Compound & Space group & Functional & Result \\
\hline
zirconium scandium carbide Zr$_4$Sc$_2$C$_3$ & C2/m, No. 12 & r²SCAN & ρ$_{calc}$ 5.211 g cm⁻³; mean nearest-neighbour distance 2.290 angstrom; lattice constant a 5.774 angstrom; b 10.01 angstrom; c-axis lattice parameter 5.742 angstrom; angle β between the conventional lattice vectors a and c 109.5 ° \\
ScIrRhSi₂ & I-4m2 & r²SCAN & ρ$_{calc}$ 8.489 g cm⁻³; mean nearest-neighbour distance 2.489 angstrom; lattice constant a 3.988 angstrom; c-axis lattice parameter 9.745 angstrom; ⟨d⟩ from the Ir site to its 4 NNs 2.364 angstrom \\
Rh2PtIn & P4/mmm & r²SCAN & ρ$_{calc}$ 13.86 g cm⁻³; mean nearest-neighbour distance 2.772 angstrom; lattice constant a 4.026 angstrom; c-axis lattice parameter 3.813 angstrom; ⟨d⟩ from the In site to its 12 NNs 2.797 angstrom \\
zinc lead mercury sulfide ZnPb$_2$HgS$_4$ & P$\bar{4}$2m, No. 111 & HSE06 & ρ$_{calc}$ 5.851 g cm⁻³; mean nearest-neighbour distance 2.528 angstrom; lattice constant a 6.020 angstrom; c-axis lattice parameter 6.333 angstrom; ⟨d⟩ from the Pb site to its 4 NNs 2.836 angstrom \\
intermetallic PtNi & R$\bar{3}$m, No. 166 & r²SCAN & ρ$_{calc}$ 15.74 g cm⁻³; mean nearest-neighbour distance 2.629 angstrom; lattice constant a 2.703 angstrom; c-axis lattice parameter 12.70 angstrom; ⟨d⟩ from the Ni site to its 12 NNs 2.666 angstrom \\
K$_2$Au$_2$SeS & Pmc2$_1$, No. 26 & r²SCAN & ρ$_{calc}$ 5.023 g cm⁻³; mean nearest-neighbour distance 2.637 angstrom; lattice constant a 6.202 angstrom; c-axis lattice parameter 10.50 angstrom; mean separation ⟨d⟩ between selenium and its 2 closest neighbors 2.443 angstrom \\
SnGeTe & P4/nmm & PBEsol & ρ$_{calc}$ 6.925 g cm⁻³; mean nearest-neighbour distance 2.928 angstrom; lattice constant a 3.825 angstrom; c-axis lattice parameter 10.46 angstrom; ⟨d⟩ from the Sn site to its 9 NNs 3.167 angstrom \\
strontium calcium bismuth oxide SrCa$_4$Bi$_2$O$_2$ & Pmm2, No. 25 & HSE06 & ρ$_{calc}$ 5.114 g cm⁻³; mean nearest-neighbour distance 2.581 angstrom; lattice constant a 4.798 angstrom; b 4.919 angstrom; c-axis lattice parameter 9.603 angstrom; mean separation ⟨d⟩ between strontium and its 2 closest neighbors 2.492 angstrom \\